Simulation summary

GGA-PBEsol predicts that B₅N₃As₂ (Amm2, orthorhombic) has a transverse speed of sound in a polycrystal of 3.948 km/s and an elastic Debye temperature of 594.4 K. PBE0 gives Ca4SeSF4 (Cmmm) a transverse speed of sound in a polycrystal of 2.634 km/s and an elastic Debye temperature of 341.5 K. SevenNet-l3i5 (machine-learned potential) gives PbB₂ZrS₃O₃ (P1, triclinic) a transverse speed of sound in a polycrystal of 2.119 km/s and an elastic Debye temperature of 267.9 K. GGA-PBEsol gives BiSb₇ (R3m, rhombohedral) a transverse speed of sound in a polycrystal of 1.874 km/s and an elastic Debye temperature of 197.9 K.